Q: What does HSE06-D3(BJ)//r2SCAN+rVV10 give for the reaction O-H* + Ru(chd)(CO)3 → O-Ru(CO)3(chd·H)* (Ru(chd)(CO)3 = tricarbonyl(1,3-cyclohexadiene)ruthenium) on amorphous Al2O3 with 7.2 OH per nm² (1.11 nm² cell) (remark: r2SCAN+rVV10 missed its lab check on barriers; a lower path may exist; one patch of a glass that a learned potential made; the slab has a lower form)?
A: The activation barrier (from the adsorbed state) is 2.04 eV and the transition-state energy (relative to the separated reactants) is 1.05 eV.

Q: What does r2SCAN-D4//ωB97X-D3(BJ) give for the gas-phase dissociation ZnCl(iPr-amd) → Zn(iPr-amd) + Cl (iPr-amd: N,N'-diisopropylacetamidinato) (remark: not checked against measurements)?
A: The bond dissociation energy at 0 K is 4.66 eV.

Q: What does r2SCAN give for the W(110)/NiAl(110) interface (bcc W, CsCl-type NiAl) (lower crystal first, 6:4 ratio of surface cells, max. strain 2.2%, 16° between close-packed directions of adjacent crystals) (remark: an idealized interface)?
A: The net Bader charge per area of the lower W is -2.0 e/nm² and the net Bader charge per area of the upper NiAl is 2.0 e/nm².

Task: estimate the r2SCAN+rVV10 result for a stack of α-In2Se3-type In2S3 (fourfold side down), α-In2Se3-type In2S3 (fourfold side up) and α-In2Se3-type In2S3 (fourfold side up) (bottom to top) in AbBcA BaCcB CbAaC stacking (registry given bottom first, anions in caps) (remark: not checked against measurements; rough, as the gap is nearly or fully closed).
Answer: interlayer binding energy (per interface) 16.14 meV/Å², electrostatic potential step (vacuum above minus below) 1446.8 mV and out-of-plane 2D polarization (positive upward) 12.81 pC/m

Task: estimate the rev-vdW-DF2 result for Cl(ads) on the (Al,Ni)-terminated (110) face of NiAl (1.4 × 10¹⁴ Cl atoms/cm², lowest-energy position) (remark: this method missed its lab check on pure metals).
Answer: adsorption energy (Cl taken from gaseous HCl minus ½ H2, negative if exothermic) -1.08 eV

Task: estimate the HSE06//r2SCAN+rVV10 result for the removal of one surface atom as GaF3(g) on rearranged bare β-Ga2O3(010) after HF adsorption to a coverage of 10.2 nm⁻² (1.37 nm² slab cell) (remark: not checked against measurements; a rebuilt layer, which a real surface needn't reach; an upper bound).
Answer: removal energy (at the easiest site found, with any ligands taken from the surface) 4.14 eV

Q: What does r2SCAN give for Ir_Si in zinc-blende SiGe (F-43m, #216) (alloy with ordered site occupancies, energetically preferred defect structure taken separately for each charge) (remark: the same atoms are lower as another defect; the spin is unsure; not checked against measurements)?
A: The relaxation volume (charge -1, Fermi level at the valence band top) is -0.5 Å³, the relaxation volume (charge -1, Fermi level at the conduction band bottom) is 2.3 Å³, the slope of the formation energy with tensile biaxial strain in the (001) plane (charge -1, Fermi level at the valence band top, minimum over orientations) is -74 meV/%, the slope of the formation energy with tensile biaxial strain in the (001) plane (charge -1, Fermi level at the valence band top, maximum over orientations) is 42 meV/%, the slope of the formation energy with tensile strain under uniaxial stress along [110] (charge -1, Fermi level at the valence band top, minimum over orientations) is -116 meV/% and the slope of the formation energy with tensile strain under uniaxial stress along [110] (charge -1, Fermi level at the valence band top, maximum over orientations) is 45 meV/%.

Q: What does r2SCAN give for an O atom (of a hydroxyl; neighbours Zn at 2.04 Å (which has 4 O), In at 2.21 Å (6 O), In at 2.27 Å (5 O); H at 0.981 Å; 0.98 Å from the defect) at interstitial H (charge +1; as a hydroxyl; nearest metals Zn at 2.4 Å, Zn at 2.5 Å, In at 2.6 Å, In at 2.7 Å and In at 2.9 Å) in amorphous In-Zn oxide (In:Zn = 2:1) (remark: not checked against measurements; a learned potential made the glass; without the cell's charged background, about 0.2 eV higher per unit of positive charge; with the core hole its sign may differ)?
A: The initial-state O 1s binding-energy shift (relative to its element's mean in the defect-free film) is 1.51 eV and the initial-state O 1s binding-energy shift (relative to the same atom without the defect) is 1.86 eV.

Task: estimate the rev-vdW-DF2 result for the reaction CH3C(O)2CHC(CH2)O* → CH3C(O)2CHC(CH)O* + H* on Ru(10-15).
Answer: C-H distance in the transition state (breaking bond) 1.67 Å, magnitude of the transition state's imaginary frequency (rigid slab) 859 cm-1, net Bader charge on the adsorbate in the transition state -1.82 e and zero-point correction to the forward barrier -0.18 eV

Q: What does HSE06 give for W_i in diamond cubic silicon (Fd-3m, #227) (charge +1, spin 1/2, about C3v symmetry, nucleus: Si with 4 Si at 2.35 to 2.36 Å, 6.09 Å from the atom with the most spin, mean of 6 alike) (remark: sensitive to the k-mesh; the isotropic part lacks core polarization)?
A: The principal ²⁹Si hyperfine value (smallest in size) is -3.78 MHz, the principal ²⁹Si hyperfine value (middle in size) is -3.86 MHz and the principal ²⁹Si hyperfine value (largest in size) is -5.48 MHz.

Q: What does HSE06 give for Si_Mo in free-standing monolayer 2H-MoSe2 (remark: a charge is only barely stable)?
A: The most stable charge with Fermi level in mid gap is 0.00 e, the highest stable charge is 1 e and the lowest stable charge is -2 e.

Task: estimate the r2SCAN on HSE06 geometries result for H_i in α-quartz germanium dioxide (charge 0, spin 1/2, about C1 symmetry, nucleus: O with 1 H at 0.98 Å and 1 Ge at 1.78 Å, 2.24 Å from the atom with the most spin) (remark: this charge is never the stable one; in a test radical the isotropic part was over 25% off the all-electron value).
Answer: isotropic ¹⁷O hyperfine coupling a -219 MHz and axial ¹⁷O hyperfine coupling b (A∥ = a + 2b) -12.4 MHz

Q: What does r2SCAN+rVV10 give for MoCl5 adsorbed on a full inhibitor layer of 3-hexyne (bound by hexyne + H* → C6H11*; 2.5 per nm²) on amorphous HfO2 with 6.7 OH per nm² (1.19 nm² cell) (remark: one patch of a glass that a learned potential made; the adsorbed precursor is ionized, so this holds only at about one per cell)?
A: The shortest distance from the molecule's Cl to the surface's H is 2.12 Å, the height of the precursor's Mo above the undisturbed layer's top heavy atom is 0.1 Å and the net Bader charge of the adsorbed molecule is -0.78 e.

Q: What does HSE06 ΔSCF on r2SCAN+rVV10 geometries give for a C atom (in C9H17HfN2O3; bonded to H, 2 C and Hf; one of 5 alike) of the adsorbed product of the step O-Hf(C5H5)(NMe2)2* + O3 → O-Hf(C5H5)(NMe2)(NMeCH2-OOOH)* (earlier: HfCp(NMe2)3 binds at O-H and loses NMe2 as HNMe2) on α-cristobalite SiO2 (101) with silanol number α_OH = 4.9 nm⁻² (single silanols) (at a coverage of 0.61/nm²) (remark: not checked against measurements; the product may have lower forms)?
A: The core-level C 1s binding-energy shift (relative to C bonded to H, 2 C and Hf in gaseous HfCp(NMe2)3) is 0.36 eV.

Q: What does r2SCAN-D4//ωB97X-D3(BJ) give for the gas-phase dissociation TaCl4(NEtMe) → TaCl3(NEtMe) + Cl (remark: not checked against measurements)?
A: The bond dissociation energy at 0 K is 3.88 eV.

Q: What does HSE06 on r2SCAN geometries give for an In atom (bonded to 5 O at 2.06 to 2.38 Å) in amorphous In-Ga-Zn oxide (In:Ga:Zn = 3:1:1) (defect-free, quenched sample 4) (remark: such values missed their lab check, which had only other elements; a learned potential made the glass)?
A: The quadrupole coupling C_Q of ¹¹⁵In is 165 MHz.